DFT results

Task: estimate the HSE06 ΔSCF on r2SCAN+rVV10 geometries result for a Si atom (in SiH3; bonded to 3 H, and to O of the surface) of reacted SiH4 (split into SiH3 (on O) and H (on Ga)) on beta-Ga2O3 (010) (clean surface) (at a coverage of 0.73/nm²) (remark: its lab check passed, but had no case like this; the surface is metastable, as it has a lower form; other products may be lower).
Answer: Si 2p3/2 core-level binding energy (CLBE, from the surface's pre-adsorption vacuum level, aligned to one measured peak) 107.18 eV

Task: estimate the r2SCAN ΔSCF on r2SCAN+rVV10 geometries result for an N atom (in C7H13N2Ti; bonded to 2 H and Ti; accepting an H bond from N, donating an H bond to N) of the adsorbed product of the step N-Ti(C5H5)(NMe2)2* + NH3 → N-Ti(C5H5)(NH2)(NMe2)* + HNMe2 (earlier: TiCp(NMe2)3 binds at N-H and loses NMe2 as HNMe2) on (111) face of TiN with NH filling all positions of the missing next nitrogen layer (at a coverage of 1.08/nm²) (remark: not checked against measurements; an idealized termination; the product may have lower forms).
Answer: nitrogen 1s chemical shift (initial-state part, relative to nitrogen bonded to 3 H in NH3 vapour, after adding the work function of the surface without adsorbates) -0.88 eV